AMSET without the carriers' screening of phonons (r2SCAN's bands fitted to HSE06's, with spin-orbit coupling) run on Cd1 In1 Sb1 Te1 (R3m) finished: AMSET thermopower at n = 10¹⁹ cm⁻³ and T = 600 K = -90 μV/K, 1/τ_POP (electrons, pure crystal, 600 K) = 20.8 per ps, Fröhlich scattering fraction for electrons in the impurity-free crystal at 600 K = 92 %, electrical conductivity at an electron concentration of 10¹⁹ cm⁻³ and 600 K (AMSET) = 774 S/cm
AMSET without the carriers' screening of phonons (r2SCAN's bands fitted to HSE06's, with spin-orbit coupling) run on S1 Si1 Te1 (Pbcm), temperature: 600, bands: hse06, carriers: electrons, doping: 19 finished: AMSET thermopower at n = 10¹⁹ cm⁻³ and T = 600 K = -324 μV/K, peak n-type thermoelectric power factor S²σ at 600 K from AMSET = 4.7 μW/(cm K²), AMSET power factor at 600 K and optimal electron doping along the most favourable axis = 6.0 μW/(cm K²), ratio of the maximum n-type power factor along the best axis to the worst-axis power factor at the same carrier concentration (AMSET, 600 K) = 1.6, zT_max (n-type, 600 K, assumed κ_lat) = 0.25
AMSET, without screening, in r2SCAN with spin-orbit coupling run on Al1 Cd1 Sb1 Te1 (R3m), temperature: 600, carriers: electrons, doping: 19 finished: AMSET thermopower at n = 10¹⁹ cm⁻³ and T = 600 K = -190 μV/K
AMSET without the carriers' screening of phonons (r2SCAN's bands fitted to HSE06's, with spin-orbit coupling) run on chalcopyrite BeSnAs2 finished: AMSET thermopower at n = 10¹⁹ cm⁻³ and T = 600 K = -348 μV/K, 1/τ_POP (electrons, pure crystal, 600 K) = 29.6 per ps, Fröhlich scattering fraction for electrons in the impurity-free crystal at 600 K = 93 %, electrical conductivity at an electron concentration of 10¹⁹ cm⁻³ and 600 K (AMSET) = 154 S/cm
AMSET without the carriers' screening of phonons (r2SCAN's bands fitted to HSE06's, without spin-orbit coupling) run on Bi1 In1 S3 (P21/m), temperature: 600, bands: hse06, carriers: electrons, doping: 19 finished: AMSET thermopower at n = 10¹⁹ cm⁻³ and T = 600 K = -293 μV/K, peak n-type thermoelectric power factor S²σ at 600 K from AMSET = 4.7 μW/(cm K²), AMSET power factor at 600 K and optimal electron doping along the most favourable axis = 9.7 μW/(cm K²), ratio of the maximum n-type power factor along the best axis to the worst-axis power factor at the same carrier concentration (AMSET, 600 K) = 7.9, zT_max (n-type, 600 K, assumed κ_lat) = 0.24
AMSET without the carriers' screening of phonons (r2SCAN's bands fitted to HSE06's, with spin-orbit coupling) run on As4 In2 Mg1 Sn1 (I-42m) finished: AMSET thermopower at n = 10¹⁹ cm⁻³ and T = 600 K = -98 μV/K, 1/τ_POP (electrons, pure crystal, 600 K) = 19.9 per ps, Fröhlich scattering fraction for electrons in the impurity-free crystal at 600 K = 95 %, electrical conductivity at an electron concentration of 10¹⁹ cm⁻³ and 600 K (AMSET) = 831 S/cm
AMSET without the carriers' screening of phonons (r2SCAN's bands fitted to HSE06's, with spin-orbit coupling) run on Cd1 Pb3 Se4 (R-3m), temperature: 600, bands: hse06, carriers: electrons, doping: 19 finished: AMSET thermopower at n = 10¹⁹ cm⁻³ and T = 600 K = -326 μV/K, peak n-type thermoelectric power factor S²σ at 600 K from AMSET = 17.4 μW/(cm K²), AMSET power factor at 600 K and optimal electron doping along the most favourable axis = 19.4 μW/(cm K²), ratio of the maximum n-type power factor along the best axis to the worst-axis power factor at the same carrier concentration (AMSET, 600 K) = 1.6, zT_max (n-type, 600 K, assumed κ_lat) = 0.64
AMSET, without screening, in r2SCAN with spin-orbit coupling run on ordered In0.5Al0.5Sb (P-4m2), temperature: 600, carriers: electrons, doping: 19 finished: AMSET thermopower at n = 10¹⁹ cm⁻³ and T = 600 K = -272 μV/K
AMSET without the carriers' screening of phonons (r2SCAN's bands fitted to HSE06's, with spin-orbit coupling) run on Mg1 Se3 Zn2 (Cmc21), temperature: 600, bands: hse06, carriers: electrons, doping: 19 finished: AMSET thermopower at n = 10¹⁹ cm⁻³ and T = 600 K = -173 μV/K, peak n-type thermoelectric power factor S²σ at 600 K from AMSET = 3.8 μW/(cm K²), AMSET power factor at 600 K and optimal electron doping along the most favourable axis = 4.2 μW/(cm K²), ratio of the maximum n-type power factor along the best axis to the worst-axis power factor at the same carrier concentration (AMSET, 600 K) = 1.1, zT_max (n-type, 600 K, assumed κ_lat) = 0.19
AMSET without the carriers' screening of phonons (r2SCAN's bands fitted to HSE06's, with spin-orbit coupling) run on As4 Cd1 Ga4 Se1 (R3m) finished: AMSET thermopower at n = 10¹⁹ cm⁻³ and T = 600 K = -94 μV/K, 1/τ_POP (electrons, pure crystal, 600 K) = 15.7 per ps, Fröhlich scattering fraction for electrons in the impurity-free crystal at 600 K = 92 %, electrical conductivity at an electron concentration of 10¹⁹ cm⁻³ and 600 K (AMSET) = 938 S/cm
AMSET without the carriers' screening of phonons (r2SCAN's bands fitted to HSE06's, with spin-orbit coupling) run on Bi1 Sb1 Te3 (P2/m) finished: AMSET thermopower at n = 10¹⁹ cm⁻³ and T = 600 K = -118 μV/K, 1/τ_POP (electrons, pure crystal, 600 K) = 54.9 per ps, Fröhlich scattering fraction for electrons in the impurity-free crystal at 600 K = 87 %, electrical conductivity at an electron concentration of 10¹⁹ cm⁻³ and 600 K (AMSET) = 367 S/cm
AMSET without the carriers' screening of phonons (r2SCAN's bands fitted to HSE06's, with spin-orbit coupling) run on Cu2Ga2Te3Se (C2) finished: AMSET thermopower at n = 10¹⁹ cm⁻³ and T = 600 K = -182 μV/K, 1/τ_POP (electrons, pure crystal, 600 K) = 19.1 per ps, Fröhlich scattering fraction for electrons in the impurity-free crystal at 600 K = 88 %, electrical conductivity at an electron concentration of 10¹⁹ cm⁻³ and 600 K (AMSET) = 412 S/cm
AMSET without the carriers' screening of phonons (r2SCAN's bands fitted to HSE06's, with spin-orbit coupling) run on ordered CdGeAs0.5P1.5 (C2) finished: AMSET thermopower at n = 10¹⁹ cm⁻³ and T = 600 K = -129 μV/K, 1/τ_POP (electrons, pure crystal, 600 K) = 14.0 per ps, Fröhlich scattering fraction for electrons in the impurity-free crystal at 600 K = 90 %, electrical conductivity at an electron concentration of 10¹⁹ cm⁻³ and 600 K (AMSET) = 692 S/cm
AMSET without the carriers' screening of phonons (r2SCAN's bands fitted to HSE06's, with spin-orbit coupling) run on Be1 Hg1 Te2 (I-42d) finished: AMSET thermopower at n = 10¹⁹ cm⁻³ and T = 600 K = -388 μV/K, 1/τ_POP (electrons, pure crystal, 600 K) = 132.7 per ps, Fröhlich scattering fraction for electrons in the impurity-free crystal at 600 K = 91 %, electrical conductivity at an electron concentration of 10¹⁹ cm⁻³ and 600 K (AMSET) = 52 S/cm
AMSET without the carriers' screening of phonons (r2SCAN's bands fitted to HSE06's, with spin-orbit coupling) run on Cu2SiSe3 (Cc) finished: AMSET thermopower at n = 10¹⁹ cm⁻³ and T = 600 K = -176 μV/K, 1/τ_POP (electrons, pure crystal, 600 K) = 23.8 per ps, Fröhlich scattering fraction for electrons in the impurity-free crystal at 600 K = 87 %
AMSET without the carriers' screening of phonons (r2SCAN's bands fitted to HSE06's, with spin-orbit coupling) run on chalcopyrite silver aluminum telluride finished: AMSET thermopower at n = 10¹⁹ cm⁻³ and T = 600 K = -157 μV/K, 1/τ_POP (electrons, pure crystal, 600 K) = 41.4 per ps, Fröhlich scattering fraction for electrons in the impurity-free crystal at 600 K = 91 %, electrical conductivity at an electron concentration of 10¹⁹ cm⁻³ and 600 K (AMSET) = 234 S/cm